Cl substituting for Se (Cl_Se) (next to 1 Sn and 2 Zr) in S2Se2SnZr (C2/m, No. 12) (1 in 8) was studied in r2SCAN+D3(BJ), where its substitution energy E_sub equals -1.46 eV.
CoFeNi2Pt4 (I4/mmm, No. 139) was studied in DFT-PBEsol, where its bulk modulus B_0 equals 245 GPa.
A free-standing 2D crystal of In2S3 (Cmc21, No. 36) (1 layer) was studied in r2SCAN+D3(BJ)-ATM, where its VBM depth below vacuum equals 7.09 eV.
The (11-20) surface plane of Ba2CuPt (R3m, No. 160) (4.4 Å film) was studied in DFT-r2SCAN, where its E_vac − E_F equals 2.52 eV.
The (001) surface of TiRuO4 (P21/c) (4.9 Å film) was studied in DFT (LDA), where its density of states within about 0.2 eV of the Fermi energy equals 0.430 states/eV per atom.
Within PBEsol+SOC, the (110) surface plane of half-Heusler AuHoPb (4.8 Å film) is found to have an E_vac − E_F of 3.64 eV.
Within DFT-HSE06, a neutral Al monovacancy (V_Al) in AlCl4Cs (Pnma, No. 62) (24-atom cell) (remark: doubtful: the cell, or its vacuum, may be too small for this result) is found to have a mean outward NN displacement Δr around the defect of -0.269 Å.
Zn substituting for Ga (Zn_Ga) in AgGaSc2 (P4/mmm, No. 123) (1 in 8) was studied in DFT-r2SCAN, where its density of states within about 0.4 eV of the Fermi energy equals 0.687 states/eV per atom.
Ge3NiPt2TiZr2 (Imm2, No. 44) was studied in DFT-PBEsol, where its volume per atom equals 17.7 A^3/atom.
Within DFT-PBEsol, AsFrK2 (Fm-3m, No. 225) is found to have a modulus of rigidity (Hill average) of 7.32 GPa, a polycrystalline Young's modulus (Hill) of 18.95 GPa, a c11 of 24.19 GPa, a c12 of 10.96 GPa and a c44 of 7.83 GPa.
A neutral O monovacancy (V_O) (next to 3 Sc and 1 Zn) in MgO8Sc4Zn (R3m, No. 160) (28-atom cell) was studied in DD-r2SCANH, where its calculated maximum gap around the Fermi energy equals 3.707 eV and its calculated energy gap between occupied and unoccupied states equals 3.707 eV.
The (100) surface plane of MgPb2SSe2 (Imm2, No. 44) (10.2 Å film) was studied in DFT (LDA), where its VBM depth below vacuum equals 4.38 eV.